{"formula": "YIF8", "sg": "P-1", "xc": "r²SCAN+rVV10", "density [g/cm³]": 4.32, "energy above competing phases [meV/atom]": 27, "cohesive energy [eV/atom]": 4.12}